Computed values

Formula & Symmetry & observed & Method & Result \\
\hline
Ba24Th7TiS56 & Amm2 & - & r²SCAN+rVV10 & density 4.58 g/cm³; energy above competing phases 23 meV/atom; cohesive energy 5.10 eV/atom \\
LiBaMgGaSiN4 & I-4 & - & r²SCAN+rVV10 & density 4.88 g/cm³; energy above competing phases 122 meV/atom; cohesive energy 4.60 eV/atom \\
SnSb2Te4 & R-3m & density 6.493 g/cm³ (trigonal, calculated from lattice parameters) & r²SCAN+rVV10 & density 6.37 g/cm³; cohesive energy 2.90 eV/atom \\
Ca3La3RuPd5Sn3 & Amm2 & - & r2SCAN & density 7.23 g/cm³; energy above competing phases 91 meV/atom; cohesive energy 4.38 eV/atom; states at Fermi level 0.52 per eV per atom \\
Ta4CN3 & P-6m2 & - & r2SCAN & density 14.77 g/cm³; energy above competing phases 106 meV/atom; cohesive energy 7.81 eV/atom; states at Fermi level 0.31 per eV per atom \\
Cu2MnTi3Se8 & R-3m & - & r2SCAN & density 5.44 g/cm³; energy above competing phases 10 meV/atom; cohesive energy 4.24 eV/atom; states at Fermi level 0.28 per eV per atom \\
Y19Ir4In17 & P4/m & - & r2SCAN & density 7.24 g/cm³; energy above competing phases 12 meV/atom; cohesive energy 4.39 eV/atom; states at Fermi level 0.51 per eV per atom \\
Hf3Si4AsTe & Cmcm & - & r2SCAN & density 8.65 g/cm³; energy above competing phases 28 meV/atom; states at Fermi level 0.21 per eV per atom \\
GeS2 & I-42d & GeS2 (orthorhombic, Fdd2): density 3.01 g/cm³; GeS2 (phase not stated): cohesive energy 3.63 eV per atom (heats of formation) & r2SCAN & density 3.13 g/cm³; energy above competing phases 7 meV/atom; cohesive energy 3.66 eV/atom \\
Zr3Be2Si2Bi2 & P-3m1 & - & r2SCAN & density 6.92 g/cm³; cohesive energy 4.86 eV/atom; states at Fermi level 0.248 per eV per atom \\
Cs2SrI4 & Pbca & - & r2SCAN & density 3.61 g/cm³; cohesive energy 3.03 eV/atom \\
Mg2TiRu2 & I4/mmm & - & r2SCAN & density 6.19 g/cm³; energy above competing phases 95 meV/atom; cohesive energy 4.45 eV/atom; states at Fermi level 0.82 per eV per atom \\
Ta3Hg2C2 & R-3m & - & r2SCAN & density 15.21 g/cm³; energy above competing phases 153 meV/atom; cohesive energy 6.07 eV/atom; states at Fermi level 0.49 per eV per atom \\
PbZn2O4 & Cmmm & - & r²SCAN+U & density 7.77 g/cm³; energy above competing phases 220 meV/atom \\
La2CdO2Se2 & P42/nmc & density 6.239 g/cm³ (tetragonal, calculated from X-ray cell) & r2SCAN & density 6.18 g/cm³; energy above competing phases -13 meV/atom; cohesive energy 5.47 eV/atom \\
Ca3GdPd11AuO16 & Cm & - & r2SCAN & density 8.06 g/cm³; energy above competing phases 53 meV/atom; cohesive energy 4.59 eV/atom \\
SbB3S6 & P-1 & - & r²SCAN+rVV10 & density 2.47 g/cm³; energy above competing phases 7 meV/atom; cohesive energy 4.43 eV/atom \\
Zr5Hg4C2N2 & P-3m1 & - & r2SCAN & density 10.15 g/cm³; energy above competing phases 10 meV/atom; cohesive energy 5.23 eV/atom; states at Fermi level 0.36 per eV per atom \\
Pd3Se6S2 & R-3 & - & r2SCAN & density 6.30 g/cm³; energy above competing phases 40 meV/atom; cohesive energy 3.27 eV/atom; states at Fermi level 0.37 per eV per atom \\
CuMg14CdO16 & Pmmm & - & r²SCAN+U & density 4.17 g/cm³; energy above competing phases 37 meV/atom \\
NaCoGa6 & P4/mmm & - & r2SCAN & density 5.90 g/cm³; cohesive energy 2.98 eV/atom; states at Fermi level 0.359 per eV per atom \\
CdV2O4(OH)2 & Pnma & - & r2SCAN & density 4.59 g/cm³; energy above competing phases 32 meV/atom; cohesive energy 4.87 eV/atom \\
HfTa3 & Fm-3m & - & r²SCAN+rVV10 & density 16.02 g/cm³; energy above competing phases 115 meV/atom; cohesive energy 7.82 eV/atom; states at Fermi level 1.47 per eV per atom \\
Ni2Te & P4/nmm & - & r2SCAN & density 9.20 g/cm³; energy above competing phases 112 meV/atom; cohesive energy 3.88 eV/atom; states at Fermi level 0.77 per eV per atom \\
TiSi2O6 & Pbca & - & r2SCAN & density 3.19 g/cm³; energy above competing phases 28 meV/atom; cohesive energy 6.55 eV/atom \\
Mg3NiTi4N8 & R-3m & - & r2SCAN & density 4.69 g/cm³; energy above competing phases 26 meV/atom; cohesive energy 5.57 eV/atom \\
Zn2Pd2W3MoS16 & Cmm2 & - & r²SCAN+rVV10 & density 4.05 g/cm³; energy above competing phases 236 meV/atom; cohesive energy 4.34 eV/atom \\
Hf7Nb2N9 & Fm-3m & - & PBEsol & density 12.84 g/cm³; energy above competing phases 42 meV/atom; states at Fermi level 0.35 per eV per atom \\
CoIr2Pt2Al4 & I4/mmm & - & r2SCAN & density 12.97 g/cm³; cohesive energy 5.83 eV/atom; states at Fermi level 0.242 per eV per atom \\
MnSc8In22TcS48 & R3 & - & r2SCAN & density 4.35 g/cm³; cohesive energy 4.03 eV/atom \\
Pb2Mn5O12 & P-1 & - & r²SCAN+rVV10 & density 5.99 g/cm³; energy above competing phases 19 meV/atom; cohesive energy 4.95 eV/atom \\
Ta3Te2 & P4/nmm & - & r²SCAN+rVV10 & density 11.80 g/cm³; energy above competing phases 97 meV/atom; cohesive energy 6.21 eV/atom; states at Fermi level 0.74 per eV per atom \\